DFT results

the surface reaction Al(CH3CH(CH2)CH3)2Br(ads) → Al(CH3CH(CH2)CH3)2(ads) + Br(ads) on Al3Sc(111) with mixed Al/Sc termination was studied in harmonic transition-state theory on RPBE//rev-vdW-DF2 (remark: no saddle, as the path falls straight to the products), where its 200 °C forward rate constant, log10(k/s⁻¹) equals 12.8, its 300 °C forward rate constant, log10(k/s⁻¹) equals 12.8, its 400 °C forward rate constant, log10(k/s⁻¹) equals 12.8, its log10 of the reverse rate coefficient in s⁻¹ per surface site at 300 °C, for unit coverages of the reacting species equals 10.1 and its log10 of the reactive sticking coefficient at 300 °C equals -3.8. cyclo[CCCH2CHCHCCH2CH]_ads → cyclo[CCCH2CHCHCCHCH]_ads + H_ads at the rhodium (111) surface was studied in harmonic transition-state theory on RPBE//rev-vdW-DF2, where its 200 °C forward rate constant, log10(k/s⁻¹) equals 7.9, its 300 °C forward rate constant, log10(k/s⁻¹) equals 8.8, its 400 °C forward rate constant, log10(k/s⁻¹) equals 9.5 and its log10 of the reverse rate coefficient in s⁻¹ per surface site at 300 °C, for unit coverages of the reacting species equals 5.7. Within harmonic transition-state theory on optB88-vdW//rev-vdW-DF2, the SiF* + H* → HF* + Si* step on the Si-terminated (111) facet of NiSi2 (remark: the same calculation in rev-vdW-DF2 missed its lab check on barriers) is found to have a log10 of the forward reaction rate per site in s⁻¹ at unit coverages and 200 °C of -5.5, a log10 of the forward reaction rate per site in s⁻¹ at unit coverages and 300 °C of -2.2, a log10 of the forward reaction rate per site in s⁻¹ at unit coverages and 400 °C of 0.0 and a log10 of the reverse rate coefficient in s⁻¹ per surface site at 300 °C, for unit coverages of the reacting species of 5.9. *CH3C(C)CHC(CH3)CH2O + *O → *CH3C(C)CHC(CH3)CHO + *OH on Ru(0001) was studied in harmonic transition-state theory on r²SCAN+rVV10//rev-vdW-DF2 (remark: the same calculation in rev-vdW-DF2 missed its lab check on barriers), where its log10 of the forward reaction rate per site in s⁻¹ at unit coverages and 200 °C equals -5.1, its log10 of the forward reaction rate per site in s⁻¹ at unit coverages and 300 °C equals -1.8, its log10 of the forward reaction rate per site in s⁻¹ at unit coverages and 400 °C equals 0.5 and its log10 of the reverse rate coefficient in s⁻¹ per surface site at 300 °C, for unit coverages of the reacting species equals 0.3.